Calculated properties

With r2SCAN, we obtain for Nb2Se [C2/m] a compression modulus of 104 GPa.
With r²SCAN+U+rVV10, we obtain for WTeO6 [R-3] a compression modulus of 88 GPa.
Calculations on Hg2BeF4 [P2/c] with r2SCAN yield a compression modulus of 48 GPa.
With r2SCAN, we obtain for KB4CN3 [P-6m2] a compression modulus of 94 GPa.
With r2SCAN, we obtain for Ta5Ge3 [P4mm] a compression modulus of 189 GPa.
With r2SCAN, we obtain for Cs2Sn2W3O12 [P2_13] a compression modulus of 10 GPa.
Calculations on Hf3TiPoTe [P4mm] with LDA yield a compression modulus of 60 GPa.
Calculations on InAl3O6 [Pna21] with r2SCAN yield a compression modulus of 170 GPa.
Calculations on Sc6Sn2B [Fm-3m] with r2SCAN yield a compression modulus of 74 GPa.
Calculations on Cs2K2MgIn2As4 [Pccm] with r2SCAN yield a compression modulus of 18 GPa.
Calculations on La2Th3Ge5 [R-3m] with r2SCAN yield a compression modulus of 75 GPa.
With r²SCAN+rVV10, we obtain for BiIn3Te4 [I4/mmm] a compression modulus of 47 GPa.
Calculations on Th2CuAu3 [P6/mmm] with r2SCAN yield a compression modulus of 115 GPa.
Calculations on La6(NH2)2As5 [P2_1/c] with r²SCAN+D4 yield a compression modulus of 38 GPa.
With r²SCAN+rVV10, we obtain for ZnIn3S4 [P3m1] a compression modulus of 36 GPa.
With r2SCAN, we obtain for CsLa8Zn4Ge3AsO9 [P2_1/m] a compression modulus of 79 GPa.